DFT results

Calculations on Ga7AlP2As6 (space group R3, no. 146) with DFT (PBEsol) yield a formation energy per atom of -0.2 eV per atom.
Calculations on CaCu5 (space group F-43m) with MACE-MPA-0 (machine-learned potential) yield a formation energy per atom of -0.1 eV per atom.
With DFT-LDA, we obtain for TiMoS3Se (space group P3m1, no. 156) (remark: doubtful: it includes the strain energy of another functional's geometry) a formation energy per atom of -1.1 eV per atom.
Calculations on InGaNAs (space group P3m1) with SCAN (remark: doubtful: it includes the strain energy of another functional's geometry) yield a formation energy per atom of 0.2 eV per atom.
Calculations on CrCoBr4 (space group Cmmm, no. 65) with DFT (PBE) (remark: doubtful: it includes the strain energy of another functional's geometry) yield a formation energy per atom of -0.5 eV per atom.
Calculations on Mg3Cd4SeTe6 (space group Cm, no. 8) with DFT (PBEsol) yield a formation energy per atom of -0.6 eV per atom.
With SevenNet-l3i5 (machine-learned potential), we obtain for MgCd2Se3 (space group P63mc) a formation energy per atom of -0.8 eV per atom.
With DFT (PBE), we obtain for MnCoAs6P2 (space group P-31c, no. 163) a formation energy per atom of -0.1 eV per atom.
With PBE+U, we obtain for EuSmCuS3 (space group Pnma) a formation energy per atom of -1.9 eV per atom.
Calculations on Pb2Si2CGe3 (space group Cmm2, no. 35) with SevenNet-l3i5 (machine-learned potential) yield a formation energy per atom of 0.4 eV per atom.
Calculations on Ga2ScAlO6 (space group R-3, no. 148) with MACE-MPA-0 (machine-learned potential) yield a formation energy per atom of -2.6 eV per atom.
Calculations on CoNiSSe (space group P-6m2) with MACE-MPA-0 (machine-learned potential) yield a formation energy per atom of -0.2 eV per atom.
With PW91, we obtain for NaLiC2 (space group C2, no. 5) (remark: doubtful: it includes the strain energy of another functional's geometry) a formation energy per atom of 0.1 eV per atom.
With MACE-MPA-0 (machine-learned potential), we obtain for TiW2NbCo8 (space group R3m, no. 160) a formation energy per atom of -0.1 eV per atom.
With PET-MAD-S 1.6 (machine-learned potential), we obtain for epsilon-Au3In a formation energy per atom of -0.1 eV per atom.
Experiment gives LiTaO3 (hexagonal, R3c) a formation enthalpy of -1419.2 kJ/mol (298 K). Calculations on lithium metatantalate (LiTaO3) (space group Cmcm, no. 63) with DFT (PBE) yield a formation energy per atom of -2.5 eV per atom.